{"formula": "beta-tridymite SiO2", "sg": "P63/mmc", "case": "+0.8% biaxial strain in the (10-10) plane", "lab value": "SiO2 (amorphous): electron mass = 0.5 m_e (film, tunnelling effective mass, thermally grown thin oxide, Fowler-Nordheim tunnelling)", "xc": "DFT-PBE", "electron effective mass [m0]": 0.57}